Within optB88-vdW, C6HfNbTa4 (space group P3m1) is found to have a volume of 11 Å3/atom.

Within HSE06@PBE, a sheet of BiSbS3 (+0.8% biaxial strain in its plane) (remark: doubtful) is found to have an ionisation energy of 6.6 eV.

ordered Ga0.5Al0.5N (space group P3m1) was studied in GW (G₀W₀@PBE), where its computed VBM–CBM gap equals 4.3 eV.

Si6Ge3CSn2 (space group Cm) (-2.25% biaxial strain in the (001) plane, other dimensions held) was studied in GGA-PBE, where its N(E) within ~0.4 eV of E_F equals 0.136 states/eV per atom, its elastic strain energy equals 12.35 meV/atom and its avg. in-plane stress (+ = tension) equals -4.102 GPa.

ordered SnHf0.5Zr0.5O3 (space group R3m) was studied in GW (G₀W₀@PBE), where its computed E_g (direct) equals 3.573 eV.

chalcopyrite silver gallium sulfide was studied in HSE06, where its computed VBM–CBM gap equals 2.2 eV. Measurements on it find a band gap of 2.69 eV (chalcopyrite, 300 K, direct).

trigonal K1.5Na0.5CrO4 (-3% uniaxial strain along [0001]) was studied in SevenNet-l3i5 (machine-learned potential), where its elastic strain energy equals 2.923 meV/atom and its uniaxial stress (tension positive) equals -1.950 GPa.

TiO2 (space group P42/mnm) (on the lattice of SnO2) was studied in GGA-PBEsol, where its B_0 equals 88 GPa. In experiments on unstrained TiO2 (rutile, P42/mnm), the bulk modulus is 211.5 GPa (adiabatic).

GaNi2O6P (space group Cmcm) was studied in r²SCAN, where its magnetic moment equals 0.0 Bohr magnetons per atom.

Within GGA-PBEsol, GeHfO8Si2 (space group Cmm2) is found to have a CBM effective mass of 0.44 m_e.

ordered GaP0.2As0.8 (space group R3m) (+1.5% biaxial strain in the (0001) plane, other dimensions held) was studied in LDA, where its computed E_g (direct) equals 0.271 eV. Experiment gives unstrained GaP0.2As0.8 (alloy, F-43m) a band gap of 1.65 eV (300 K, direct, electroreflectance).

ordered LiGa0.5Al0.5O2 (space group C2/m) was studied in LDA (remark: doubtful: it includes the strain energy of another functional's geometry), where its formation energy equals -2.7 eV atom⁻¹.